Simulation summary

[DFT-r2SCAN] InAl4P5 (R3m), -0.5% biaxial strain in the (0001) plane: unit cell dimension a = 3.908 Å, length of lattice vector c = 48.32 Å, density = 2.944 g/cm3, nearest-neighbor distance averaged over all atoms = 2.377 Å, minimum distance from In to its nearest neighbors = 2.475 Å, first-shell In bond distance (max.) = 2.548 Å
[r²SCAN+rVV10] CdBr2 (P3m1, No. 156): unit cell dimension a = 3.980 Å, length of lattice vector c = 18.85 Å, density = 5.244 g/cm3, nearest-neighbor distance averaged over all atoms = 2.781 Å; vs experiment: CdBr2 (R-3m): density 5192 kg/m³, or 5.192 g/cm³ (298 K)